With HSE06 hybrid DFT, we obtain for F on the As site in InAs (charge +2, F relaxed off the site) a distance from F to In (the 2 nearest In among the neighbors of F and of its starting site) of 2.25 Å, a stretching force constant between F and In (the 2 nearest In among the neighbors of F and of its starting site) of 2.5 eV/Å², a distance from F to In (the 3rd to 4th nearest In among the neighbors of F and of its starting site) of 3.73 Å and a stretching force constant between F and In (the 3rd to 4th nearest In among the neighbors of F and of its starting site) of -0.4 eV/Å².
With DFT (PBEsol), we obtain for F on P's site in zinc-blende InP in F-43m (neutral, F relaxed off the site, like an interstitial beside a vacancy) a distance from F to In (the 2 nearest In among the neighbors of F and of its starting site) of 2.24 Å, a distance from F to In (the 3rd nearest In among the neighbors of F and of its starting site) of 2.99 Å and a distance from F to In (the 4th nearest In among the neighbors of F and of its starting site) of 2.99 Å.